First-principles data

Crystal & Case & Theory & Remark & Transition-state energy relative to that on the clean surface, both referenced to the gas phase [eV] \\
\hline
reaction Co(Me-amd)2* → Co(CH3NC(CH2)NCH3)(Me-amd)* + H* on Si-terminated CoSi2(111) precovered with 6.1 I per nm² & 1.49 nm² cell, Me-amd: N,N'-dimethylacetamidinate & optB88-vdW//rev-vdW-DF2 & the same calculation in rev-vdW-DF2 missed its lab check on clean surfaces' barriers; the surface itself rearranges; the search may have missed a lower arrangement of the layer; it binds differently on the clean surface & 3.94 \\
reaction RuCl4* → RuCl3* + Cl* on Ru/Si-terminated CsCl-type RuSi(110) precovered with 6.2 Cl per nm² & cell cross-section 0.97 nm^2 & r²SCAN+rVV10//rev-vdW-DF2 & the same calculation in rev-vdW-DF2 missed its lab check on clean surfaces' barriers; the saddle has no imaginary mode on a rigid slab; the surface itself rearranges; the layer rearranges into a higher form than its reference, and a lower one may exist; the search may have missed a lower arrangement of the layer; may be bound too weakly, as this method favours another spin & 2.22 \\